MgSiO3 (magnesium metasilicate) [C2/m, no. 12], (100) face, 20.7 Å film / LDA / E_vac − E_CBM 3.66 eV
hcp elemental cadmium / PBEsol / length of lattice vector a 2.933 Å / c 5.721 Å / mass density 8.757 g/cc / mean nearest-neighbour distance 2.933 Å / shortest interatomic distance 2.933 Å [measured: a = 2.979, c = 5.618 Å (distorted hcp, 299 K), density 8.64 g/cm³ (given as specific gravity)]
AlLi3Mo2O6 [C2/m, no. 12] / LDA / shortest interatomic distance 1.909 Å
AlCTi2 MAX phase [P63/mmc, no. 194] / PBE / D(E) averaged from about 0.4 eV below to about 0.4 eV above EF 0.404 states/eV per atom